Calculated properties

Ti on Zr's site in a stack of amorphous ZrO2 between TiN(001) electrodes with 5.2 more O per nm², 2.3 Å from the electrode's outer plane at interface 1, at a site bonded to 1 N + 6 O, 8.6×10¹³ per cm² by GGA-PBEsol (remark: one site in one model; includes a wider rearrangement of the stack; not checked against measurements) => formation energy at the electrode's Fermi level against hcp Ti and hcp Zr 1.25 eV
adsorbate-free Ir(111) surface, ordered monolayer of the phosphonic acid C12H27O3P (R-PO(OH)2 → RPO3* + H2, R = dodecyl), 4.49 molecules per nm², 2 per cell by rev-vdW-DF2 (remark: this kind of calculation missed its lab check) => monolayer thickness (top atom of the uncoated surface to top atom of the molecules, excluding H) 14.8 Å